Within PBEsol, the (11-20) Na4AgCl5 surface (space group R-3m) (t_film = 5.9 Å) is found to have an E_vac − E_VBM of 5.04 eV.